Y2Cu3Au (#69) by r2SCAN -> CIELAB lightness 86, color coordinate a* 2, colour coordinate b* 26, CIELAB chroma 26
Y2PdAuGa4 (#38) by r2SCAN -> mean ε2 over 800–2500 nm (interband only, no Drude term) 32
Hf4RhIr3 (#139) by r2SCAN -> small-sphere absorption in water over the 400–700 nm range 19 μm²/μm³, small-sphere absorption in water over the 700–1350 nm range 6.0 μm²/μm³
MnSn2 (#140), 119Sn Mössbauer spectrum by r2SCAN -> Sn isomer shift δ (vs. CaSnO3 or SnO2) 2.28 mm/s, quadrupole splitting (QS) at the Sn site 1.06 mm/s